r2SCAN+rVV10 predicts that antipolar orthorhombic ZrO2 (space group Pbca) in which scandium substitutes for 3.12% of the cations and hydrogen for 1.56% of the anions (cell and ions relaxed to zero stress, single Zr31ScO63H SQS cell) has an effective coordination number of scandium of 7.0, an average bond distance of Sc to its bonded neighbors of 2.156 Å, an effective coordination number of zirconium of 6.8, an average bond distance of Zr to its bonded neighbors of 2.148 Å, an effective coordination number of oxygen of 3.5 and an average bond distance of O to its bonded neighbors of 2.146 Å.